Compound  Symmetry  Functional  Mixing energy relative to MgThN₂ and ZnThN₂ in the Pmmn structure [meV per atom]
Th₂ZnMgN₄  Pmm2  HSE06  -8.590